First-principles data

Ba6RhSn2 (space group P21/c)
functional: DFT-r2SCAN
average partial charge on barium by Bader partitioning: 1.03 e
average partial charge on rhodium by Bader partitioning: -1.62 e
average partial charge on tin by Bader partitioning: -2.16 e

C10H10ClNO (space group P21)
functional: r2SCAN+rVV10
N quadrupolar coupling magnitude: 1.35 MHz
maximum nitrogen nuclear quadrupole resonance (NQR) frequency: 1.18 MHz
electric field gradient V_zz at Cl: 3.52 ×10²¹ V/m²
Cl quadrupolar asymmetry parameter η_Q: 0.37
Cl quadrupolar coupling magnitude: 6.95 MHz
maximum chlorine nuclear quadrupole resonance (NQR) frequency: 3.55 MHz

N3Sr3V (space group P63/m)
functional: DFT-HSE06
theoretical band gap: 1.14 eV

Fr2PBr5 (space group I4mm)
functional: r2SCAN+rVV10
atomic volume: 39.0 Å3/atom